Computed values

* surface step RuO3(OH)* + H* → RuO3* + H2O* on the (10-11) face of ruthenium: harmonic transition-state theory on optB88-vdW//rev-vdW-DF2 (remark: the same calculation in rev-vdW-DF2 missed its lab check on barriers; a bond is so stretched that an adsorbate may be little more than its pieces; the saddle is only one stage's, and another may be higher; the barrier may be far too high, as the path may not begin at the reactant's lowest pose; the path may not begin at the reactant's pose; DFT didn't follow the whole path) common logarithm of the rate constant of the forward reaction in s⁻¹ per site, at 200 °C and unit coverages 1.5, common logarithm of the rate constant of the forward reaction in s⁻¹ per site, at 300 °C and unit coverages 3.6, common logarithm of the rate constant of the forward reaction in s⁻¹ per site, at 400 °C and unit coverages 5.0
* elementary step NH3* + I* → NH2* + HI* on Al/Rh-terminated RhAl(110): harmonic transition-state theory on r2SCAN+rVV10//rev-vdW-DF2 (remark: the same calculation in rev-vdW-DF2 missed its lab check on barriers) common logarithm of the rate constant of the forward reaction in s⁻¹ per site, at 200 °C and unit coverages -6.7, common logarithm of the rate constant of the forward reaction in s⁻¹ per site, at 300 °C and unit coverages -3.5, common logarithm of the rate constant of the forward reaction in s⁻¹ per site, at 400 °C and unit coverages -1.2, common logarithm of the rate constant of the back reaction in s⁻¹ per site, at 300 °C and unit coverages 12.0